Simulation summary

| crystal | symmetry | case | theory | remark | result |
|---|---|---|---|---|---|
| baddeleyite-type HfO$_{2}$ | - | C-Sn pair (C$_\text{O}$–Sn$_\text{Hf}$) | DFT-HSE06 | - | binding energy of the complex for E$_{F}$ = E$_{v}$ + E$_{g}$/2 (energy cost of separating the pair) 1.22 eV; binding energy of the complex for neutral pair from neutral constituents (energy cost of separating the pair) 0.89 eV |
| Ag$_{2}$ZnSiSe$_{4}$ | I$\bar{4}$ | N-for-Se substitution (N$_\text{Se}$), in the growth that favours it most | r2SCAN with HSE06 band edges | - | charge-state +1 formation energy (E$_{F}$ at the VB maximum) 3.90 eV; charge-state 0 formation energy (E$_{F}$ at the VB maximum) 3.48 eV; charge-state -1 formation energy (E$_{F}$ at the VB maximum) 3.58 eV |
| SrCaCrF$_{7}$ (001) | Pnma | top layer Ca, then 2 F, from the bulk band edges | DFT-HSE06 | - | ionization energy 6.44 eV |
| V$_{2}$CuAl (001) | P2$_{1}$/m | top layer CuAl, then 2 V | DFT-r2SCAN | - | work function Φ 5.03 eV |
| FeSb$_{2}$ (110) | Pnnm | top layer Sb, then Sb and 2 Fe | DFT-r2SCAN | - | sphere-integrated magnetic moment of the topmost iron atoms 2.58 μB |
| C18H18Bi2Br6S4 | P-1 | - | r2SCAN+rVV10 | - | nearest-neighbour C–H distance 1.08 angstrom; C–C nearest-neighbor distance 1.21 angstrom; nearest-neighbour C–S distance 1.76 angstrom; nearest-neighbour Bi–Br distance 2.72 angstrom |
| Fe$_{4}$AgAl$_{5}$ (101) | P4/mmm | top layer Fe, then Al | DFT-r2SCAN | - | specific surface energy 1.94 J m⁻² |
| ordered Hf$_{0.5}$Zr$_{0.5}$O$_{2}$ | Pc | Al-W pair (Al$_\text{Hf}$–W$_\text{Hf}$), an ordered alloy | DFT-r2SCAN | some electrons of Al_Hf–W_Hf(-5) may be the host's own; Al_Hf–W_Hf(-5) may not be converged; some electrons of W_Hf(-4) may be the host's own | binding energy of the complex for Al$_\text{Hf}^{1-}$ + W$_\text{Hf}^{4-}$ → (Al$_\text{Hf}$–W$_\text{Hf}$)$^{5-}$ (energy cost of separating the pair) -0.13 eV |
| ordered AgAlTe$_{0.5}$S$_{1.5}$ (110) | C2 | top layer S, then Al, from the bulk band edges | DFT-HSE06 | - | ionization energy 6.56 eV |
| HgZn3Te4 | Pmn21 | Li on Zn's site, site 4b at 0.25 0.34 0.49, in the growth that favours it most | r2SCAN+rVV10 with HSE06 band edges | - | formation energy for E$_{F}$ in the middle of the band gap -0.10 eV |
| periclase (MgO) | - | interstitial Au atom (Au$_\text{i}$) | r2SCAN with HSE06 band edges | further charges may be stable | number of unpaired electrons (q = +3) 0.00; number of unpaired electrons (q = +2) 1; number of unpaired electrons (q = +1) 0.00; number of unpaired electrons (q = 0) 1; number of unpaired electrons (q = -1) 0.00 |
| Ba$_{2}$SrO$_{3}$ | Immm | Cr-for-Sr substitution (Cr$_\text{Sr}$) | DFT-HSE06 | - | (0/1−) charge transition level above the VBM 3.38 eV; (0/1−) charge transition level below the CBM 0.17 eV |
| LaMnNiGe2 | I-4m2 | (101) surface, ending in Mn over Ge and, on the other side, ending in La over Ni | DFT-r2SCAN | - | mean specific surface energy 1.39 J m⁻²; mean tensile surface stress τ (in-plane average) 1.1 N/m |
| RbFeS$_{2}$ (010) | Immm | top layer S, then Rb$_{2}$Fe$_{2}$S$_{2}$ | r2SCAN+rVV10 | - | specific surface energy 0.33 J m⁻² |
| ordered Mg$_{0.5}$Cd$_{0.5}$O | R$\bar{3}$m | Mn-for-Mg substitution (Mn$_\text{Mg}$) | r2SCAN with HSE06 band edges | - | zero-phonon line (ZPL) for hole capture at q = +1 2.10 eV; lattice relaxation energy for hole capture by the +1 charge state 1.07 eV; mean phonon energy ħω for hole capture at q = +1 48 meV; lower bound on the electron–phonon coupling strength (Huang–Rhys S) for hole capture at defect charge +1 22.4; classical barrier for nonradiative hole capture in charge state +1 0.24 eV; photoluminescence peak energy for radiative recombination of a valence-band hole with the defect in charge state +1 1.02 eV |
| Mg3Ga2Cl8 | C2/m | - | r2SCAN+rVV10 | - | exfoliation energy 11.3 meV Å⁻²; exfoliation energy per atom 41 meV atom⁻¹; exfoliation energy E$_{exf}$ with the layer frozen at its bulk geometry 13.9 meV Å⁻²; monolayer ionization potential 6.51 eV |